Computed values

Q: What does r²SCAN+rVV10 give for Tl2Sr2US6 [C2/m]?
A: The mean Bader charge (Tl) is 0.62 e, the mean Bader charge (Sr) is 1.53 e, the mean Bader charge (U) is 2.18 e and the mean Bader charge (S) is -1.08 e.

Q: What does r²SCAN+rVV10 give for BiSr4AsN [Cmcm]?
A: The mean Bader charge (Sr) is 1.39 e, the mean Bader charge (Bi) is -1.84 e, the mean Bader charge (As) is -1.95 e and the mean Bader charge (N) is -1.75 e.

Task: estimate the DFT (r2SCAN) result for Au8Ag2Cr [P-1].
Answer: mean Bader charge (Cr) 1.01 e, mean Bader charge (Ag) 0.25 e and mean Bader charge (Au) -0.19 e

Q: What does DFT (r2SCAN) give for Ag5Ga2 [C2/c]?
A: The mean Bader charge (Ag) is -0.09 e and the mean Bader charge (Ga) is 0.23 e.

Task: estimate the DFT (r2SCAN) result for ZnCeN2 [R-3m].
Answer: mean Bader charge (Ce) 2.14 e, mean Bader charge (Zn) 0.84 e and mean Bader charge (N) -1.49 e

Q: What does r²SCAN+rVV10 give for C13H20BNO2 [P-1]?
A: The mean Bader charge (C) is 0.06 e, the mean Bader charge (H) is 0.04 e, the mean Bader charge (B) is 2.26 e, the mean Bader charge (O) is -1.34 e and the mean Bader charge (N) is -1.26 e.

Q: What does r²SCAN+U give for NpInRbCl6 [P4_2nm]?
A: The mean Bader charge (Rb) is 0.89 e, the mean Bader charge (In) is 0.86 e, the mean Bader charge (Np) is 2.36 e and the mean Bader charge (Cl) is -0.68 e.

Task: estimate the DFT (r2SCAN) result for Er3CuGeS7 [P63].
Answer: mean Bader charge (Er) 1.99 e, mean Bader charge (Cu) 0.38 e, mean Bader charge (Ge) 1.43 e and mean Bader charge (S) -1.11 e